Simulation summary

We ran LDA on MoN in P6_3/mmc, No. 194 and found that its lattice parameter a is 2.820 angstrom, its c-axis lattice parameter is 11.26 angstrom, its crystal density is 9.420 g/cc, its avg. NN distance r_NN is 2.137 angstrom and its shortest interatomic contact is 2.122 angstrom. Measurements on MoN (hexagonal) find a density of 9.2 g/cm³ (298 K).

We ran r2SCAN+D3(BJ)-ATM on the point defect Cd(Al) (site 4 of 4) in Al4Se3S in P3m1, No. 156 (substitution level 1/16) and found that its total spin moment m_s of the cell is 1 μ_B and its max. atomic spin moment m_s is 0.063 μ_B.

We ran PBE on a (001)-oriented B27 TiSi surface (thickness t = 9.9 Å) and found that its near-Fermi-level density of states (DOS, window half-width ≈ 0.2 eV) is 0.847 states/eV per atom.

When InGa3Te4 in P3m1, No. 156 is calculated with PBE+D3(BJ), the lattice parameter a is 4.138 angstrom and the c-axis lattice parameter is 16.79 angstrom.

We ran r2SCAN+D3(BJ) on BiSeI in Pnma, No. 62 and found that its computed largest energy gap near the Fermi level is 1.875 eV and its computed HOMO-LUMO gap is 1.875 eV. In the lab, it shows an optical gap of 1.32 eV (light polarised E perpendicular to c).

When the (110) surface of anatase HfO2 in I41/amd (7.1 Å film) is calculated with HSE06@PBE, the EA is 2.2 eV. When HfO2 (phase not stated) is measured, the electron affinity is 2.5 eV.

We ran r2SCAN on a (010)-oriented AgCuS surface in Cmcm, No. 63 (thickness t = 10.1 Å) and found that its surface energy per unit area is 0.4 J/m2.

When rock-salt TaC in Fm-3m, No. 225 is calculated with MS2, the near-Fermi-level density of states (DOS, window half-width ≈ 0.2 eV) is 0.312 states/eV per atom and the ⟨v_F⟩ is 9.717 10⁵ m/s.

We ran PBE on a (110)-oriented film of ScPdSb (~9 Å thick, indexed on the ordered crystal's axes, outermost Sb replaced by Ga) and found that its work function φ is 3.5 eV.

When Co23B6 in Fm-3m, No. 225 is calculated with PBEsol, the E_f is -0.2 eV/atom.

We ran HSE06 on a 2D sheet of GeSb2Se2Te2 in R3m, No. 160 (layer number N = 1) (remark: doubtful: the step to a band edge, which was taken from another method's bands, may not hold here) and found that its valence band maximum below the vacuum level is 5.3 eV.

We ran PBE on Li3PSe4 in I-42m, No. 121 and found that its directional harmonic mean hole mass ⟨1/m_h*⟩⁻¹ is 1.052 mₑ.

When a (11-20)-oriented AgCrSe2 surface in R3m, No. 160 (thickness t = 7.5 Å) is calculated with PBEsol, the max. atomic spin moment m_s is 3.333 μ_B.

When MoSe2 in P2_1/m, No. 11 is calculated with r2SCAN+D3(BJ), the volume is 21 A^3/atom.

When NaLiTa2O6 in R3 is calculated with PBEsol, the bulk modulus K is 121 GPa.

When Zn2SeTe in P3m1, No. 156 is calculated with PBEsol, the computed largest energy gap near the Fermi level is 0.497 eV and the computed HOMO-LUMO gap is 0.497 eV. As measured, ZnSe0.5Te0.5 (alloy, F-43m) has a band gap of 2.12 eV.